With B3LYP-D4/C-PCM with 12 explicit outer waters, we obtain for the uncharged aqueous species [Ta(C6H4O2)(OH)3(H2O)] (octahedral, singlet, ligand bound by 2 phenolic O; ligand, in any protonation state: catecholate) a mean bond length from Ta to the ligand's phenolic O of 2.042 Å, an average Ta–OH bond length of 1.932 Å, an average tantalum–water bond length of 2.241 Å, a number of solute–H···OH₂ hydrogen bonds to the outer waters of 4 and a number of H-bonds accepted by the solute from the outer waters of 5.
With DFT (r2SCAN), we obtain for an excess carbon atom in a-WSi2 (in one cell, at the most stable site, with nearby atoms Si 1.89, Si 1.91, Si 1.91, W 2.14, W 2.15 Å away) (remark: a learned potential made the glass) a vibrational frequency ν_min of C (lowest of 3 modes, fixed host) of 608 cm⁻¹, a frozen-host C vibrational frequency ν_2 (second of three in ascending order) of 668 cm⁻¹ and a highest of the three normal-mode frequencies of carbon in a rigid host of 751 cm⁻¹.